First-principles data

We ran ωB97M-V//ωB97X-D3(BJ) on the gas-phase ion-pair formation e⁻ + SnMe(OMe)3 → SnMe(OMe)2⁻ + OCH3⁺ (rearranged) + e⁻ (remark: not checked against measurements) and found that its thermochemical onset at 0 K is 7.98 eV.
When an O atom (bonded to 1 In and 2 Ga; 2.55 Å from the defect) at interstitial H (charge -1; as a hydroxyl; nearest metals Ga at 2.4 Å, In at 2.6 Å, Ga at 2.6 Å, In at 3.0 Å and Zn at 3.1 Å) in amorphous In-Ga-Zn oxide (In:Ga:Zn = 2:3:1) is calculated with HSE06 on r²SCAN geometries (remark: such values missed their lab check; a learned potential made the glass; metals trap two of the electrons, and in HSE06 such forms are almost never as stable as charge +1), the electric quadrupole coupling constant C_Q of the O-17 nucleus is 5.57 MHz.